DFT results

| compound | space group | theory | result |
|---|---|---|---|
| LiCoBr4 | I-4 | DFT-PBEsol | density of states within about 0.4 eV of the Fermi level 0.501 states/eV per atom; shear modulus (Hill average) 3.75 GPa; Young's modulus (Hill average) 9.68 GPa; highest zone-centre vibration of the computed cell 314.1 cm⁻¹; largest spin moment on one atom 2.538 μB; Poisson's ratio (Hill average) 0.291 |
| rock salt OZr | Fm3̄m, no. 225 | HISS+SOC | density of states within about 0.4 eV of the Fermi level 0.349 states/eV per atom; highest zone-centre vibration of the computed cell 445.0 cm⁻¹ |
| ε-NTi₂ | P4₂/mnm, no. 136 | DFT-HSE06 | density of states within about 0.4 eV of the Fermi level 0.343 states/eV per atom; highest zone-centre vibration of the computed cell 660.0 cm⁻¹ |
| FeN₄ | P1̄, no. 2 | DFT (LDA) | density of states within about 0.4 eV of the Fermi level 0.373 states/eV per atom; spin polarisation near the Fermi level -9.03 %; largest spin moment on one atom 0.097 μB |